When C18H10N4O4Zn (#2) is calculated with r2SCAN+rVV10 shifted to the HSE06 gap, the zero-frequency electronic refractive index is 1.86, the electronic contribution to the dielectric constant is 3.47, the real part of the complex refractive index at 589 nm is 1.93, the static electronic birefringence is 0.443, the birefringence (λ = 589 nm) is 0.505 and the V-number is 17.
We ran r2SCAN shifted to the HSE06 gap on Li3TcH7 (#1) and found that its zero-frequency electronic refractive index is 2.16, its electronic contribution to the dielectric constant is 4.64, its real part of the complex refractive index at 589 nm is 2.48, its static electronic birefringence is 0.153, its birefringence (λ = 589 nm) is 0.371 and its optical absorption edge at 1 μm⁻¹ (direct transitions only) is 2.11 eV.
We ran r2SCAN shifted to the HSE06 gap on Li2CuP4O12 (#2) and found that its zero-frequency electronic refractive index is 1.58, its electronic contribution to the dielectric constant is 2.49, its real part of the complex refractive index at 589 nm is 1.59, its static electronic birefringence is 0.084, its birefringence (λ = 589 nm) is 0.095 and its V-number is 59.
When Mg2Cr2O7 (#12) is calculated with r2SCAN+U shifted to the HSE06 gap, the zero-frequency electronic refractive index is 2.87, the electronic contribution to the dielectric constant is 8.24, the static electronic birefringence is 1.455, the birefringence (λ = 589 nm) is 2.311, the optical absorption edge at 1 μm⁻¹ (direct transitions only) is 1.03 eV and the calculated absorption onset energy minus bandgap is 0.04 eV.
We ran r2SCAN+rVV10 shifted to the HSE06 gap on ZrSnS3 (#62) and found that its zero-frequency electronic refractive index is 2.96, its electronic contribution to the dielectric constant is 8.74, its real part of the complex refractive index at 589 nm is 3.45, its static electronic birefringence is 0.058, its birefringence (λ = 589 nm) is 0.091 and its optical absorption edge at 1 μm⁻¹ (direct transitions only) is 1.86 eV.
We ran r2SCAN shifted to the HSE06 gap on Ag5IO6 (#167) and found that its zero-frequency electronic refractive index is 2.39, its electronic contribution to the dielectric constant is 5.73, its real part of the complex refractive index at 589 nm is 2.62, its static electronic birefringence is 0.030, its birefringence (λ = 589 nm) is 0.129 and its optical absorption edge at 1 μm⁻¹ (direct transitions only) is 1.47 eV.
When AgGaTeSe (#24) is calculated with r2SCAN+rVV10 shifted to the HSE06 gap, the zero-frequency electronic refractive index is 2.87, the electronic contribution to the dielectric constant is 8.22, the real part of the complex refractive index at 589 nm is 3.25, the static electronic birefringence is 0.021, the birefringence (λ = 589 nm) is 0.090 and the optical absorption edge at 1 μm⁻¹ (direct transitions only) is 1.41 eV.
When RbLuTe2 (#194) is calculated with r2SCAN shifted to the HSE06 gap + SOC, the zero-frequency electronic refractive index is 2.48, the electronic contribution to the dielectric constant is 6.14, the real part of the complex refractive index at 589 nm is 2.75, the static electronic birefringence is 0.135, the birefringence (λ = 589 nm) is 0.237 and the optical absorption edge at 1 μm⁻¹ (direct transitions only) is 2.76 eV.
When RaGe6N8 (#44) is calculated with r2SCAN shifted to the HSE06 gap, the zero-frequency electronic refractive index is 2.19, the electronic contribution to the dielectric constant is 4.81, the real part of the complex refractive index at 589 nm is 2.26, the static electronic birefringence is 0.049, the birefringence (λ = 589 nm) is 0.062 and the V-number is 27.
When ordered Ba0.5Ca0.5TcO4 (#164) is calculated with r2SCAN shifted to the HSE06 gap, the zero-frequency electronic refractive index is 1.97, the electronic contribution to the dielectric constant is 3.87, the real part of the complex refractive index at 589 nm is 1.44, the static electronic birefringence is 0.170, the birefringence (λ = 589 nm) is 1.313 and the optical absorption edge at 1 μm⁻¹ (direct transitions only) is 1.77 eV.
We ran r2SCAN shifted to the HSE06 gap on Rb2MgBe2Se4 (#12) and found that its zero-frequency electronic refractive index is 2.15, its electronic contribution to the dielectric constant is 4.64, its real part of the complex refractive index at 589 nm is 2.24, its static electronic birefringence is 0.049, its birefringence (λ = 589 nm) is 0.056 and its V-number is 19.
We ran r2SCAN shifted to the HSE06 gap on RbLiSiH6 (P312) and found that its zero-frequency electronic refractive index is 1.69, its electronic contribution to the dielectric constant is 2.87, its real part of the complex refractive index at 589 nm is 1.73, its static electronic birefringence is 0.017, its birefringence (λ = 589 nm) is 0.021 and its V-number is 26.
We ran r2SCAN+U shifted to the HSE06 gap on Li2Mn(CO3)(SO4) (P21/m) and found that its zero-frequency electronic refractive index is 1.58, its electronic contribution to the dielectric constant is 2.50, its real part of the complex refractive index at 589 nm is 1.59, its static electronic birefringence is 0.081, its birefringence (λ = 589 nm) is 0.085 and its V-number is 67.
We ran r2SCAN shifted to the HSE06 gap on SrY2Si2S8 (#9) and found that its zero-frequency electronic refractive index is 2.28, its electronic contribution to the dielectric constant is 5.18, its real part of the complex refractive index at 589 nm is 2.37, its static electronic birefringence is 0.051, its birefringence (λ = 589 nm) is 0.055 and its V-number is 19.
We ran r2SCAN+U shifted to the HSE06 gap on MgCo4O8 (#5) and found that its zero-frequency electronic refractive index is 2.51, its electronic contribution to the dielectric constant is 6.30, its real part of the complex refractive index at 589 nm is 2.75, its static electronic birefringence is 0.146, its birefringence (λ = 589 nm) is 0.219 and its optical absorption edge at 1 μm⁻¹ (direct transitions only) is 2.74 eV.
We ran r2SCAN+U shifted to the HSE06 gap on PbCo2V2O8 (#110) and found that its zero-frequency electronic refractive index is 2.25, its electronic contribution to the dielectric constant is 5.04, its real part of the complex refractive index at 589 nm is 2.34, its static electronic birefringence is 0.035, its birefringence (λ = 589 nm) is 0.035 and its V-number is 17.
When C16H8S3 (#31) is calculated with r2SCAN+rVV10 shifted to the HSE06 gap, the zero-frequency electronic refractive index is 2.11, the electronic contribution to the dielectric constant is 4.46, the real part of the complex refractive index at 589 nm is 2.27, the static electronic birefringence is 0.716, the birefringence (λ = 589 nm) is 0.927 and the V-number is 7.7.
When Mn3TiSb2(PO4)6 (#1) is calculated with r2SCAN+U shifted to the HSE06 gap, the zero-frequency electronic refractive index is 1.87, the electronic contribution to the dielectric constant is 3.50, the real part of the complex refractive index at 589 nm is 2.12, the static electronic birefringence is 0.120, the birefringence (λ = 589 nm) is 0.556 and the optical absorption edge at 1 μm⁻¹ (direct transitions only) is 2.26 eV.
When NaYbP2O7 (#14) is calculated with r2SCAN shifted to the HSE06 gap, the zero-frequency electronic refractive index is 1.52, the electronic contribution to the dielectric constant is 2.32, the real part of the complex refractive index at 589 nm is 1.53, the static electronic birefringence is 0.010, the birefringence (λ = 589 nm) is 0.011 and the V-number is 88.
We ran r2SCAN shifted to the HSE06 gap + SOC on Na4La3BiS8 (#166) and found that its zero-frequency electronic refractive index is 2.41, its electronic contribution to the dielectric constant is 5.79, its real part of the complex refractive index at 589 nm is 2.60, its static electronic birefringence is 0.157, its birefringence (λ = 589 nm) is 0.210 and its V-number is 8.0.
When Tl2NbBr2Cl4 (#12) is calculated with r2SCAN+rVV10 shifted to the HSE06 gap, the zero-frequency electronic refractive index is 2.13, the electronic contribution to the dielectric constant is 4.52, the real part of the complex refractive index at 589 nm is 2.22, the static electronic birefringence is 0.050, the birefringence (λ = 589 nm) is 0.057 and the optical absorption edge at 1 μm⁻¹ (direct transitions only) is 1.71 eV.
When Ni2SbO3 (#2) is calculated with r2SCAN+U shifted to the HSE06 gap, the zero-frequency electronic refractive index is 2.59, the electronic contribution to the dielectric constant is 6.72, the real part of the complex refractive index at 589 nm is 3.07, the static electronic birefringence is 0.440, the birefringence (λ = 589 nm) is 0.676 and the optical absorption edge at 1 μm⁻¹ (direct transitions only) is 1.65 eV.
When Li4FeNbTe2O12 (#1) is calculated with r2SCAN+U shifted to the HSE06 gap, the zero-frequency electronic refractive index is 2.06, the electronic contribution to the dielectric constant is 4.26, the real part of the complex refractive index at 589 nm is 2.13, the static electronic birefringence is 0.032, the birefringence (λ = 589 nm) is 0.039 and the V-number is 21.
We ran r2SCAN+rVV10 shifted to the HSE06 gap on C30H38N6O2 (#2) and found that its zero-frequency electronic refractive index is 2.12, its electronic contribution to the dielectric constant is 4.50, its static electronic birefringence is 1.250, its birefringence (λ = 589 nm) is 1.665, its optical absorption edge at 1 μm⁻¹ (direct transitions only) is 1.72 eV and its calculated absorption onset energy minus bandgap is 0.06 eV.